{"formula": "LuSeAt", "sg": "Pmmn", "xc": "r2SCAN+rVV10", "valence band DOS mass [m_0]": 0.61, "effective valence band density of states (300 K) [per cm³]": 1.2e+19, "energy separation ΔE to the next valence band [eV]": 0.16}
{"formula": "CuPtRhFe", "sg": "F-43m", "xc": "DFT (r2SCAN)", "E_f [eV atom⁻¹]": -0.23}
{"formula": "MoTm2SbO8", "sg": "Cmmm", "xc": "r2SCAN+U", "electron density-of-states effective mass [m_0]": 3.7, "effective density of states in the conduction band at 300 K [per cm³]": 1.8e+20, "ΔE to next CB (same spin) [eV]": 0.11, "effective hole mass [m_0]": 2.3, "valence band DOS mass [m_0]": 2.2, "effective valence band density of states (300 K) [per cm³]": 8.5e+19}
{"formula": "SrHgCd", "sg": "P-6m2", "xc": "DFT (r2SCAN)", "density of states at the Fermi level [per eV per atom]": 0.62}
{"formula": "Ca6Sr10Ba", "sg": "P-31m", "xc": "DFT (r2SCAN)", "net magnetization [μ_B/atom]": 0.06}
{"formula": "Mo3Ta2", "sg": "P4/mmm", "xc": "DFT (r2SCAN)", "spectral extent of optical hyperbolicity [eV]": 0.00, "absorptive part ε2 of the interband dielectric function averaged from 800 to 2500 nm": 32}
{"formula": "Cu6YSi2", "sg": "P4/mmm", "xc": "DFT (r2SCAN)", "density of states at the Fermi level [per eV per atom]": 0.33}
{"formula": "Fe4LaB4", "sg": "P42/n", "xc": "DFT (r2SCAN)", "La 5d contribution to N(EF) in states per eV per La atom": 0.33, "La 4f contribution to N(EF) in states per eV per La atom": 0.061, "Fe 3d contribution to N(EF) in states per eV per Fe atom": 0.83, "B 2p contribution to N(EF) in states per eV per B atom": 0.094}
{"formula": "Rb2AmTa2O7", "sg": "I4/mmm", "xc": "DFT (r2SCAN)", "electric field gradient (EFG) Vzz at rubidium nuclei [×10²¹ V/m²]": 2.84, "asymmetry parameter of the electric field gradient at Rb": 0.00, "magnitude of CQ(Rb) [MHz]": 9.18, "highest Rb NQR frequency [MHz]": 4.59, "electric field gradient (EFG) Vzz at tantalum nuclei [×10²¹ V/m²]": -20.2, "asymmetry parameter of the electric field gradient at Ta": 0.00}
{"formula": "VRb2Te2S", "sg": "P-1", "xc": "r2SCAN+rVV10", "cell volume per atom [A^3/atom]": 36.7}
{"formula": "Na5Co3F14", "sg": "P21/c", "xc": "r2SCAN+U", "average Bader charge of Na [e]": 0.91, "average Bader charge of Co [e]": 2.00, "average Bader charge of F [e]": -0.76}
{"formula": "Ga2MnHf6", "sg": "P-62m", "xc": "DFT (r2SCAN)", "average Bader charge of Hf [e]": 0.88, "average Bader charge of Mn [e]": -1.97, "average Bader charge of Ga [e]": -1.66}
{"formula": "BiSeI", "sg": "Pnma", "xc": "r2SCAN+rVV10", "electric field gradient (EFG) Vzz at bismuth nuclei [×10²¹ V/m²]": -30.4, "asymmetry parameter of the electric field gradient at Bi": 0.18, "magnitude of CQ(Bi) [MHz]": 310, "highest Bi NQR frequency [MHz]": 51.6, "electric field gradient (EFG) Vzz at selenium nuclei [×10²¹ V/m²]": 10.5, "asymmetry parameter of the electric field gradient at Se": 0.90}
{"formula": "Au2IrSr8", "sg": "C2/m", "xc": "r2SCAN+rVV10", "electron occupation of the 5d subshell per iridium atom": 8.9, "iridium 5d band centre (filled states only, Fermi level at zero) [eV]": -1.76, "electron occupation of the 5d subshell per gold atom": 9.9, "gold 5d band centre (filled states only, Fermi level at zero) [eV]": -4.86}
{"formula": "PtPb2Br8", "sg": "C2/m", "xc": "r2SCAN+rVV10", "energy separation ΔE to the next valence band [eV]": 0.34}
{"formula": "TaZrInO6", "sg": "P-31c", "xc": "DFT (r2SCAN)", "electron density-of-states effective mass [m_0]": 1.3, "effective density of states in the conduction band at 300 K [per cm³]": 3.7e+19, "CB1–CB2 separation [eV]": 0.68, "effective hole mass [m_0]": 2.5, "valence band DOS mass [m_0]": 6.1, "effective valence band density of states (300 K) [per cm³]": 3.8e+20}